First-principles data

crystal	symmetry	system	theory	V/N [Å^3/atom]
ordered SrHf0.5Ti0.5O3	No. 38	ε_[100] = +2.4%, uniaxial	PBEsol	13.1